Simulation summary

## Ni2SbPS6 (space group P31m), free-standing 2D crystal, 2-layer slab
DFT (r2SCAN) results
theoretical band gap: 0.00 eV

## ZnSiN2 (zinc silicon nitride) (space group R3m), (11-20) slab, film thickness 4.6 Å
DFT (PBE) results
theoretical band gap: 1.02 eV

## Ca2BaAs2 (space group Cmc21)
WC results
theoretical band gap: 0.69 eV

## 2H-zinc selenide, (10-10) slab, film thickness 10.3 Å
HSE06@PBE results
theoretical band gap: 2.73 eV
experiment: bulk ZnSe (wurtzite, P63mc): band gap 2.8 eV (0 K, direct)

## In6PSb5 (space group P-3m1), (10-10) slab, film thickness 7.3 Å
DFT (PBEsol) results
theoretical band gap: 0.00 eV

## Pb4SeS3 (space group Pm-3m)
DFT (PBE) results
theoretical band gap: 0.42 eV

## TiYGe (space group P4/nmm), (100) slab, film thickness 6.0 Å
DFT (r2SCAN) results
theoretical band gap: 0.00 eV

## MgSn5O6 (space group Pmm2)
HSE06@PBE results
theoretical band gap: 0.64 eV